First-principles data

low quartz (SiO2), hafnium-oxygen pair (Hf_Si–O_i), in the q = 0 charge state | DFT (r2SCAN) | Bader atomic charge at a single O site (distance to defect centre: 4.1 Å): -1.61 e